DFT results

## Ni$_4$PtSc$_5$ (1 0 1) surface (P4/mmm, tetragonal), 9.3 Å film
WC results
work function: 3.11 eV